DFT results

La2SbN [P4/nmm] by r2SCAN+rVV10 => La 5d projected DOS at the Fermi level (states/eV per La atom) 0.029, La 4f projected DOS at the Fermi level (states/eV per La atom) 0.010, Sb 5s projected DOS at the Fermi level (states/eV per Sb atom) 0.00, Sb 5p projected DOS at the Fermi level (states/eV per Sb atom) 0.080, N 2p projected DOS at the Fermi level (states/eV per N atom) 0.036
RbTlPuSe3 [P21/m] by r2SCAN+rVV10 shifted to the HSE06 gap => zero-frequency electronic refractive index 2.97, high-frequency dielectric constant ε∞ 8.84, refractive index n (λ = 589 nm) 2.41, Δn (long-wavelength limit) 0.650, birefringence Δn at 589 nm 0.156, optical absorption edge at 1 μm⁻¹ (direct transitions only) 0.92 eV
Mn2GeTe4 [Pnma] by r2SCAN+rVV10 => centroid of the occupied Te 5s PDOS (EF = 0) -11.47 eV, number of electrons in occupied 5p states per Te atom 4.6, centroid of the occupied Te 5p PDOS (EF = 0) -3.01 eV
C6H12PN3 [R3m] by r2SCAN+rVV10 => hole effective mass in the ab plane 1.9 m_e, effective mass of holes in the c direction 5.4 m_e